Calculated properties

When Sn₃GeO₅ (space group P2₁) is calculated with r2SCAN meta-GGA, the frequency of the most intense IR-active phonon is 518 cm^-1, the IR intensity of the most intense mode is 928 km/mol, the combined IR intensity of all vibrational modes is 7778 km/mol and the highest infrared-active longitudinal optical mode frequency is 760 cm^-1.